Within DD-PBE0 on HSE06 geometries, a Pd atom occupying a Ga lattice site in ZB gallium monoarsenide (charge 0, spin 3/2, about Td symmetry, nucleus: As with 4 Ga at 2.45 to 2.46 Å, 10.12 Å from the atom with the most spin, mean of 12 alike) (remark: the ground state is unsure) is found to have a quadrupole coupling eQVzz/h of ⁷⁵As of 1.25 MHz and a net spin on the atom (in its Voronoi cell) of 0.009 electrons. Within HSE06, a complex of As on a lattice site and S on a lattice site in diamond cubic elemental silicon (Fd-3m) (charge 0, spin 1/2, about Cs symmetry, nucleus: As with 3 Si at 2.37 Å, part of the defect, 4.01 Å from the atom with the most spin) (remark: the cell is far too small for this state) is found to have a quadrupole coupling eQVzz/h of ⁷⁵As of -105 MHz, a field-gradient asymmetry η of 0.01, a net spin on the atom (in its Voronoi cell) of 0.007 electrons, a net s spin on the atom (in its PAW sphere) of 0.005 electrons and a net p spin on the atom (in its PAW sphere) of -0.001 electrons. Within HSE06, a complex of an As atom occupying a Si lattice site and a Hf atom occupying a Si lattice site in α-quartz silicon(IV) oxide (charge 0, spin 1/2, about C1 symmetry, nucleus: As with 4 O at 1.72 to 1.86 Å, part of the defect and with the most spin) (remark: this charge is never the stable one) is found to have a quadrupole coupling eQVzz/h of ⁷⁵As of -107 MHz, a field-gradient asymmetry η of 0.27, a net spin on the atom (in its Voronoi cell) of 0.434 electrons, a net s spin on the atom (in its PAW sphere) of 0.166 electrons, a net p spin on the atom (in its PAW sphere) of 0.115 electrons and a net d spin on the atom (in its PAW sphere) of 0.017 electrons.